First-principles data

- Zn/Ti co-substituted wurtzite GaN with cation-site fractions of 4.17% Zn and 4.17% Ti, stress-free, single Ga44Zn2Ti2N48 special quasirandom structure, collective polarization reversal through the hexagonal-BN-like intermediate: PBEsol (remark: the same calculation in r2SCAN+rVV10 missed its lab check; real films switch at far lower fields) intrinsic coercive field from the maximum slope of the switching path, forward 35.7 MV/cm, intrinsic coercive field from max. dE/dP along the path, backward switching 35.1 MV/cm
- Ca/Ta co-substituted wurtzite GaN with cation-site fractions of 16.7% Ca and 8.33% Ta, stress-free, single Ga36Ca8Ta4N48 special quasirandom structure, collective polarization reversal through the hexagonal-BN-like intermediate: r²SCAN+rVV10 (remark: this method missed its lab check; real films switch at far lower fields) intrinsic coercive field from the maximum slope of the switching path, forward 33.6 MV/cm, intrinsic coercive field from max. dE/dP along the path, backward switching 30.9 MV/cm